Formula, Case, Theory, Remark, Result
aqueous cleavage of the Ge-H bond of GeH2(GeH3)-H (a cluster model of germanium) by HF with H3O⁺, "with 3 extra waters treated explicitly, 1 mol L⁻¹ preassembled etchant, direct pathway involving no adduct", ωB97M-V/SMD//B3LYP-D4, this method missed its lab check; ωB97M-V's barriers for Ge and SiGe are far above those from measured etch rates, "Gibbs energy barrier at 25 °C (largest rise from the reactants or any minimum reached first) 134.5 kJ/mol; log10 of the Eyring rate per bond in s⁻¹ (25 °C, 1 mol/L of preassociated etchant) -10.8"
aqueous cleavage of the Ge-O bond of Ge(GeH3)2(OH)-OGeH3 (a cluster model of germanium's native oxide) by acid hydrolysis with H3O⁺, "3 extra explicit H2O, [etchant] = 1 M, associative pathway", ωB97M-V/C-PCM//B3LYP-D4, this method missed its lab check, "Gibbs energy barrier at 25 °C (largest rise from the reactants or any minimum reached first) 45.7 kJ/mol; log10 of the Eyring rate per bond in s⁻¹ (25 °C, 1 mol/L of etchant) 4.8"
"aqueous Si(OH)₃-OSiH₃ + H₃PO₄ reaction (Si–O cleavage, SiO₂ cluster model)", "6 extra explicit H2O, [etchant] = 1 M, associative pathway", PBE0-D3(BJ)/SMD//B3LYP-D4, this method missed its lab check, "Gibbs energy barrier at 25 °C (largest rise from the reactants or any minimum reached first) 72.2 kJ/mol; log10 of the Eyring rate per bond in s⁻¹ (25 °C, 1 mol/L of etchant) 0.1"
aqueous cleavage of the Si-N bond of Si(OPO(OH)2)(OH)2-NHSiH3 (a cluster model of nitride in phosphoric acid) by HF with H3PO4, "with 3 extra waters treated explicitly, 1 mol L⁻¹ preassembled etchant, via an associative path other than the lowest path identified", ωB97M-V/SMD//B3LYP-D4, this method missed its lab check; ωB97M-V's Si-N barriers are far below those from measured etch rates, Gibbs energy barrier at 25 °C (largest rise from the reactants or any minimum reached first) 31.3 kJ/mol
the aqueous oxidation of the Ge-H bond of GeH(SiH3)2-H (a cluster model of SiGe) by peracetic acid with HF, "3 further explicit waters, etchant at 1 mol/L, its parts already together, one-step oxidation", r2SCAN-D4/SMD//B3LYP-D4, "this method missed its lab check; B3LYP-D4 and ωB97M-V disagree, so the saddle may be misplaced; ωB97M-V's barriers for Ge and SiGe are far above those from measured etch rates", "Gibbs energy barrier at 25 °C (largest rise from the reactants or any minimum reached first) 66.2 kJ/mol; log10 of the Eyring rate per bond in s⁻¹ (25 °C, 1 mol/L of preassociated etchant) 1.2"
F⁻-mediated splitting of SiF₃-NHSi(CH₃)₃ (SiCN model cluster) at its Si–N bond under aqueous conditions, "1 M etchant, 3 more waters treated explicitly, associative channel, distinct from the lowest-lying path found", r2SCAN-D4/SMD//B3LYP-D4, this method missed its lab check; ωB97M-V's Si-N barriers are far below those from measured etch rates, Gibbs energy barrier at 25 °C (largest rise from the reactants or any minimum reached first) 55.3 kJ/mol
"Si-O bond of Si(OH)₂-O in the Si(OH)₂O(SiH₂O)₄ ring broken by aqueous H₂PO₄⁻, as a cluster model of SiO₂", "3 extra explicit H2O, [etchant] = 1 M, associative pathway", r2SCAN-D4/SMD//B3LYP-D4, this method missed its lab check, "Gibbs energy barrier at 25 °C (largest rise from the reactants or any minimum reached first) 42.9 kJ/mol; log10 of the Eyring rate per bond in s⁻¹ (25 °C, 1 mol/L of etchant) 5.3"
"Si(GeH₃)(OH)₂-GeH₃ + H₂O₂ reaction in water (Si–Ge bond oxidation, cluster model of SiGe)", "1 explicit waters beyond the reactants, c(etchant) = 1 mol/L, multistep oxidation", r2SCAN-D4/SMD//B3LYP-D4, this method missed its lab check; ωB97M-V's barriers for Ge and SiGe are far above those from measured etch rates, "Gibbs energy barrier at 25 °C (largest rise from the reactants or any minimum reached first) 83.2 kJ/mol; log10 of the Eyring rate per bond in s⁻¹ (25 °C, 1 mol/L of etchant) -1.8"
"aqueous oxidation of the Ge-Ge bond of GeH-Ge at a corner of a ten-atom cage cut from germanium and capped with H, as on a (111) face (a cluster model of germanium) by HO2⁻", "3 additional H2O treated explicitly, etchant at 1 mol dm⁻³, oxidation in one elementary step as an alternative to the lowest route found", PBE0-D3(BJ)/SMD//B3LYP-D4, this method missed its lab check; ωB97M-V's barriers for Ge and SiGe are far above those from measured etch rates, Gibbs energy barrier at 25 °C (largest rise from the reactants or any minimum reached first) 112.1 kJ/mol
HCl-assisted oxidation by H₂O₂ in water of the Ge-Si bond in a Ge(OH)₃-SiH₃ cluster representing SiGe, "3 additional explicit water molecules, 1 M preassociated etchant, stepwise oxidation", r2SCAN-D4/SMD//B3LYP-D4, this method missed its lab check; ωB97M-V's barriers for Ge and SiGe are far above those from measured etch rates, "Gibbs energy barrier at 25 °C (largest rise from the reactants or any minimum reached first, even off the path) 60.7 kJ/mol; log10 of the Eyring rate per bond in s⁻¹ (25 °C, 1 mol/L of preassociated etchant) 2.2"
"the aqueous oxidation of the Si-Si bond of Si(OH)-Si at a corner of a ten-atom cage cut from silicon and capped with H, as on a (111) face (a cluster model of silicon) by ClO⁻", "3 further explicit waters, etchant at 1 mol/L, an alternative to the lowest path found, multistep oxidation", PBE0-D3(BJ)/SMD//B3LYP-D4, "this method missed its lab check; only the oxidant's O transfer was searched, and its Cl transfer may be much faster", Gibbs energy barrier at 25 °C (largest rise from the reactants or any minimum reached first) 45.9 kJ/mol
the aqueous cleavage of the Si-O bond of Si(OH)3-OH by HF2⁻, "6 further explicit waters, etchant at 1 mol/L, associative path", r2SCAN-D4/SMD//B3LYP-D4, this method missed its lab check, "Gibbs energy barrier at 25 °C (largest rise from the reactants or any minimum reached first) 45.3 kJ/mol; log10 of the Eyring rate per bond in s⁻¹ (25 °C, 1 mol/L of etchant) 4.9"
H₃O⁺-assisted hydrolysis of Sn(OH)₃–OSn(OH)₃ (a cluster mimicking SnO₂) at the Sn–O bond in water, "extra explicit H2O: 6, etchant: 1 mol/L, reaction type: hydrolysis", r2SCAN-D4/SMD//B3LYP-D4, "this method missed its lab check; the metal has fewer neighbors than in many solids, so may react far more easily than its film; the metal may hold too few waters; ωB97M-V's barriers on metals are below measured ones; forms with a further bridge, which can be much lower, were left out", "Gibbs energy barrier at 25 °C (largest rise from the reactants or any minimum reached first) 50.4 kJ/mol; log10 of the Eyring rate per bond in s⁻¹ (25 °C, 1 mol/L of etchant) 4.0"
aqueous cleavage of the Si-O bond of Si(CH3)(OH)2-OH (a cluster model of a low-k organosilicate) by OH⁻, "3 extra explicit H2O, [etchant] = 1 M, associative pathway", LC-ωPBE-D3(BJ)/SMD//B3LYP-D4, this method missed its lab check, "Gibbs energy barrier at 25 °C (largest rise from the reactants or any minimum reached first) 57.7 kJ/mol; log10 of the Eyring rate per bond in s⁻¹ (25 °C, 1 mol/L of etchant) 2.7"
the aqueous cleavage of the Si-Si bond of Si(OH)3-SiH2F (a cluster model of silicon) by water, "3 further explicit waters, in pure water, associative path", PBE0-D3(BJ)/SMD//B3LYP-D4, this method missed its lab check, "Gibbs energy barrier at 25 °C (largest rise from the reactants or any minimum reached first) 96.7 kJ/mol; log10 of the Eyring rate per bond in s⁻¹ (25 °C, in pure water) -4.1"
the aqueous cleavage of the Si-O bond of Si(CH3)F2-OSiH3 (a cluster model of a low-k organosilicate) by acid hydrolysis with H3O⁺, "3 further explicit waters, etchant at 1 mol/L, a second alternative to the lowest path found, associative path", LC-ωPBE-D3(BJ)/SMD//B3LYP-D4, "this method missed its lab check; probably too high, as the hydronium must stay beside the bond", Gibbs energy barrier at 25 °C (largest rise from the reactants or any minimum reached first) 99.8 kJ/mol